Task: estimate the r²SCAN result for the (131) surface of Mg16PS15 [Fmm2].
Answer: γ_surf 0.8 J m⁻²

Q: What does r²SCAN give for Sr2Si3 [P2_1/m]?
A: The E_surf for the lowest-energy termination of the most easily formed face is 0.47 J m⁻² and the electron work function for the energetically most favorable surface orientation and termination is 1.64 eV.

Task: estimate the the study of adsorption in the RPA (on RPBE's orbitals and r2SCAN's structures) result for the (0001) surface of LaGdO2 [R-3m] (sites: 1).
Answer: E_ads^RPA(CO) -2.11 eV

Q: What does r²SCAN give for the (110) surface plane of AcIr2Zn4 [P4_2/mnm]?
A: The electron work function is 4.1 eV.

Q: What does r²SCAN give for Ba24MoTe15O72 [P3m1]?
A: The crystal density is 6.26 g/cm³, the decomposition energy (negative if stable) is 1 meV/atom and the E_coh is 4.81 eV atom⁻¹.

Task: estimate the G₀W₀@r2SCAN result for Sn2SiSe6 [Ibam].
Answer: calculated smallest vertical QP gap minus fundamental QP gap (G₀W₀ without e–h interaction) 0.23 eV

Q: What does r2SCAN+rVV10 give for the (0001) surface plane of MgBe2As2 [P-3m1]?
A: The γ_surf is 0.6 J m⁻².

Q: What does r²SCAN give for Ru63Ir [Fmm2]?
A: The modulus of rigidity is 210 GPa and the Young's modulus is 524 GPa.